Calculated properties

Mo substituting for Si at the asymmetric 60° grain boundary (-9 3 4)/(-5 -1 20) in C11b MoSi2, lowest-energy configuration found, 6.63 antisites/nm² / DFT (PBEsol) (remark: not checked against measurements; a lower structure may exist) / segregation energy from a substitutional site in bulk MoSi2 (negative if bound) (mean per antisite atom) -3.27 eV